DFT results

| Crystal | Symmetry | System | Functional | Result |
|---|---|---|---|---|
| W3Mo3Co7 | R3m | +3% uniaxial strain along [0001], other dimensions held | GGA-PBEsol | mean distance to the nearest neighbour 2.486 Å; shortest distance from Mo to its first shell of neighbours 2.676 Å; longest distance from Mo to its first shell of neighbours 3.022 Å |
| Al2 O6 Sr1 Ti1 | P4/mmm, No. 123 | - | GGA-PBEsol | volume 9.9 Å³ per atom |
| TaRu2Al | P4/mmm | - | PET-OMat-S (machine-learned potential) | volume 14.8 Å³ per atom |
| Br1 Cs1 Ge1 I2 | P4/mmm, No. 123 | - | MACE-MPA-0 (machine-learned potential) | volume 41.2 Å³ per atom |